[DFT (r2SCAN)] CdZn2Te3 [Imm2], elements: metals: energy of the cheapest swap of two unlike atoms = 0.06 eV
[DFT (r2SCAN)] GaBe2CuTe4 [I-42m, #121]: energy of the cheapest swap of two unlike atoms = 0.18 eV
[DFT-LDA] Bi2FeZr6 [P-62m, #189], elements: metals: energy of the cheapest swap of two unlike atoms = 1.68 eV
[DFT (r2SCAN)] C11b NbSi2 [I4/mmm], elements: metals: energy of the cheapest swap of two unlike atoms = 2.98 eV